Simulation summary

a-SiO2 (4.1 OH/nm²), reaction O-H* + SiMe(NMe2)3 → O-SiMe(NMe2)2* + HNMe2 (SiMe(NMe2)3 = tris(dimethylamino)(methyl)silane), 1.45 nm² supercell; optB88-vdW//r²SCAN+rVV10 (remark: r2SCAN+rVV10 missed its lab check on barriers; one patch of a glass that a learned potential made; the slab has a lower form); activation barrier from the adsorbed state: 0.68 eV; apparent activation energy relative to the separated reactants: -0.78 eV; largest on-path barrier, referenced to a local minimum along the path: 0.94 eV